full-Heusler Ni2HfSn; r²SCAN+rVV10, corrected for spin-orbit coupling; formation energy from the elements -0.51 eV per atom